Simulation summary

an extra B atom in amorphous Ti35Al15N50 (in one cell, at the highest saddle of the easiest endless path, with nearby atoms N 1.36, Ti 2.14, Ti 2.21, Ti 2.40 Å away, without zero-point energy) was studied in RPBE on rescaled r2SCAN geometries (remark: not checked against measurements; the glass itself settled at a site, which makes this unsure; the glass itself settled at a saddle, which makes this unsure; a most stable site has a host atom moved to another place, and a lower one may have been missed; for H in metallic glasses such barriers are mostly above the measured ones; a learned potential made the glass), where its activation energy for diffusion equals 3.12 eV.